Simulation summary

alpha-cristobalite SiO2 in P41212, (101) surface, 8.0 Å film; HSE06@PBE; ionization potential 9.97 eV; vs experimental value: SiO2 (amorphous): ionisation energy 9.4 eV
wurtzite aluminum monophosphide, neutral P antisite on the Al site, 36-atom simulation cell, P-rich chemical potentials; SevenNet-l3i5 (machine-learned potential); formation energy 0.52 eV
Hf3N2 in R3m, rhombohedral, (11-20) surface, 6.4 Å thick film; PBE; vacuum work function 3.57 eV
polar orthorhombic zirconium(IV) oxide, (010) surface, 15.3 Å thick film; revPBE (remark: doubtful: it includes the strain energy of another functional's geometry); specific surface energy 1.41 J m-2; vs experimental value: ZrO2 (monoclinic, P21/c): mean surface energy 3.4 J/m² (surface enthalpy, anhydrous surface, averaged over facets, calorimetry on nanoparticles)
Pu2C3-type dilanthanum tricarbide, neutral C self-interstitial, 40-atom simulation cell, La-rich chemical potentials; PBEsol (remark: doubtful: it includes the strain energy of another functional's geometry); formation energy 2.94 eV
ordered AlP0.6As0.4 in Imm2, orthorhombic, (100) surface, 4.0 Å thick film; HSE06@PBE; computed band-gap energy 2.91 eV
LiC6 in P6/mmm, (10-10) surface, 11.2 Å film; PBEsol; mean density of states in a window of roughly ±0.2 eV centred on E_F 0.280 states/eV per atom
GaAlO3 in R-3, rhombohedral, Hg-for-Ga substitution, 1/8 substitution; PBE (remark: doubtful: it includes the strain energy of another functional's geometry); substitution energy 6.33 eV
wurtzite indium monophosphide, (10-10) surface, 10.9 Å thick film; PET-MAD-S 1.6 (machine-learned potential); specific surface energy 0.63 J m-2; vs experimental value: InP (F-43m): surface energy 0.86 J/m² ((110) face, fracture surface energy)
fcc elemental tin, (110) surface, 8.5 Å thick film; PBE; specific surface energy 0.33 J m-2; vs experimental value: Sn (I41/amd): mean surface energy 0.68 J/m² (solid at melting point)
CsI3 in Pnma, (010) surface, 6.8 Å film; SCAN; electron affinity (EA) 3.75 eV
Sc2GeSiO7 in Cm, N substituting for O (site 3 of 5), 14.3% N; r2SCAN (remark: doubtful); unit-cell edge length a 6.620 angstrom